DFT results

1. Al3AsSb2 (Imm2), (010) surface, 12.7 Å film: rSCAN (remark: doubtful: it includes the strain energy of another functional's geometry) surface energy 0.64 J/m²
2. Te-I, (0001) facet, 13.9 Å thick film: PBEsol+D3(BJ) (remark: doubtful: it includes the strain energy of another functional's geometry) surface energy 1.06 J/m²
3. VWN2 (Imm2), (100) surface, 8.4 Å film: PET-OMAD-S (machine-learned potential) surface energy 2.87 J/m²
4. Zr2CS MAX phase (P63/mmc, hexagonal), (11-20) facet, 6.8 Å thick film: DFT-PBEsol surface energy 2.48 J/m²
5. rock-salt BaS (Fm-3m, cubic), (110) facet, 11.4 Å thick film: PET-MAD-S 1.6 (machine-learned potential) surface energy 0.77 J/m²
6. SiC (P3m1, trigonal), (11-20) facet, 6.2 Å thick film: Tersoff (force field) surface energy 2.34 J/m² [measured: SiC (hexagonal, P63mc): mean surface energy 3 J/m²]
7. GeSiN2O (P21, monoclinic), (001) facet, 4.8 Å thick film: DFT-PBEsol surface energy 1.55 J/m²
8. Ni2LaAs2 (I4/mmm, tetragonal), (101) facet, 3.8 Å thick film: DFT-r2SCAN surface energy 0.93 J/m²
9. anatase-type ZrO2, (110) facet, 7.0 Å thick film: DFT (LDA) surface energy 1.90 J/m² [measured: ZrO2 (monoclinic, P21/c): mean surface energy 1.9 J/m² (surface enthalpy, derived from experimental data)]
10. AuCu3-type Sn3Y (Pm-3m, cubic), (111) facet, 5.4 Å thick film: DFT-r2SCAN surface energy 0.55 J/m²
11. NbTa2N3 (P-62m, hexagonal), (10-10) facet, 4.4 Å thick film: PET-OMAD-S (machine-learned potential) surface energy 3.15 J/m²
12. SnPbTe2 (P4/mmm, tetragonal), (110) facet, 6.4 Å thick film: DFT (LDA) (remark: doubtful: it includes the strain energy of another functional's geometry) surface energy 0.22 J/m²
13. YSc2InN4 (I4/mmm), (100) surface, 4.6 Å film: PET-MAD-S 1.6 (machine-learned potential) surface energy 1.05 J/m²
14. TiGeSi (C2/c), (001) surface, 4.4 Å film: DFT-PBE surface energy 1.51 J/m²
15. Cd2SeTe (P3m1), (11-20) surface, 4.5 Å film: revPBE surface energy 0.12 J/m²
16. VTaF (Cm, monoclinic), (010) facet, 4.6 Å thick film: PET-MAD-S 1.6 (machine-learned potential) surface energy 1.76 J/m²
17. hcp In (P63/mmc), (0001) surface, 10.5 Å film: DFT-PBEsol surface energy 0.42 J/m² [measured: In (phase not stated): mean surface energy 0.674 J/m² (high temperature, printed temperature unit doubtful)]
18. TaTiGe2Si2 (C2, monoclinic), (100) facet, 4.3 Å thick film: DFT-PBE (remark: doubtful: it includes the strain energy of another functional's geometry) surface energy 1.43 J/m²
19. Li2SiO3 (Cmc21, orthorhombic), (110) facet, 9.2 Å thick film: r²SCAN+D4 (remark: doubtful: it includes the strain energy of another functional's geometry) surface energy 1.81 J/m²
20. TiNiGe2 (Pmn21), (100) surface, 5.8 Å film: DFT (LDA) (remark: doubtful: it includes the strain energy of another functional's geometry) surface energy 1.50 J/m²
21. InP, (110) facet, 8.4 Å thick film: PET-OMAD-S (machine-learned potential) surface energy 0.69 J/m² [measured: surface energy 0.86 J/m² ((110) face, fracture surface energy)]
22. FeCo (Cmme, orthorhombic), (010) facet, 7.9 Å thick film: PW91 (remark: doubtful: it includes the strain energy of another functional's geometry) surface energy 2.26 J/m²
23. ordered Co2Hf0.5Zr0.5Si2 (C2/m, monoclinic), (010) facet, 5.5 Å thick film: DFT-PBEsol surface energy 2.86 J/m²
24. Sn4Cu (Ccce, orthorhombic), (110) facet, 8.3 Å thick film: PET-OMat-S (machine-learned potential) surface energy 0.41 J/m²
25. WC-type MoN (P-6m2), (11-20) surface, 7.1 Å film: PET-OMAD-S (machine-learned potential) surface energy 2.08 J/m²
26. Cu2NiPt (C2/m, monoclinic), (010) facet, 6.6 Å thick film: optB88-vdW (remark: doubtful: it includes the strain energy of another functional's geometry) surface energy 2.29 J/m²
27. Mg3RuC4 (Immm), (100) surface, 5.1 Å film: PET-OMat-S (machine-learned potential) surface energy 1.13 J/m²
28. NaTl-type LiCd (Fd-3m), (111) surface, 15.5 Å film: WC (remark: doubtful: it includes the strain energy of another functional's geometry) surface energy 0.69 J/m²
29. Cu2Pd5 (C2/m, monoclinic), (100) facet, 16.4 Å thick film: DFT (LDA) surface energy 2.24 J/m²
30. Na2O (Fm-3m), (111) surface, 9.6 Å film: WC (remark: doubtful: it includes the strain energy of another functional's geometry) surface energy 0.36 J/m²
31. rock-salt ScSb, (001) facet, 8.8 Å thick film: RPBE (remark: doubtful: it includes the strain energy of another functional's geometry) surface energy 0.42 J/m²
32. rock-salt GaN (Fm-3m, cubic), (001) facet, 12.7 Å thick film: SevenNet-0 (machine-learned potential) surface energy 0.56 J/m²